Calculated properties

A neutral vacancy on the Co sublattice in Fe2Co2Al (R-3m) was studied in r2SCAN, where its change of the net moment by a vacancy equals -1.45 μB.
Within r2SCAN+rVV10, La3Mg7Sn4 (C2/m) is found to have a shear modulus of 35 GPa and a Young's modulus of 86 GPa.
Within r2SCAN, InSe3 (P1) is found to have a volume of 30.5 Å³ per atom.
Within r2SCAN, Th3Ni3As4 (I-43d) is found to have a volume of 19.4 Å³ per atom.
Within HSE06, Ba2Y2Zn8O13 (Cm) is found to have a computed band gap of 3.21 eV.
Within r2SCAN, against HSE06's band edges, an interstitial As atom in o-HfO2 (Pca21) is found to have a defect's donor level, below the conduction-band bottom of 2.48 eV, a defect's acceptor level, above the valence-band top of 3.61 eV and a defect's deepest level, from the nearer band edge of 2.97 eV.
Within HSE06+D3, CdSbP (I212121) is found to have a computed least direct gap of 1.60 eV, a computed band gap with spin-orbit coupling of 0.50 eV, a density of 5.95 g/cm³ and an energy above competing phases of 62 meV/atom.
AgIn3As2Se2 (P-4m2) was studied in HSE06+D3, where its formation energy equals -0.38 eV per atom.
Cu13Ge2 (P-1) was studied in r2SCAN, where its shear modulus equals 47 GPa and its Young's modulus equals 127 GPa.
Within an estimate of Ce³⁺'s light (r2SCAN+U ΔSCF and a learned potential's force constants), Sr4Al6O13 (I-43m) is found to have an estimated Stokes shift of Ce³⁺ of 0.72 eV and an estimated width of each of Ce³⁺'s two emission bands at 300 K of 332 meV.
Within HSE06, Ho2MgTiO6 (P21/c) (remark: 4f moments left out) is found to have a net magnetic moment of 0.00 μB per atom.
Within r2SCAN+rVV10, Ca3Hg2 (P4/mbm) is found to have a net magnetic moment of 0.00 μB per atom.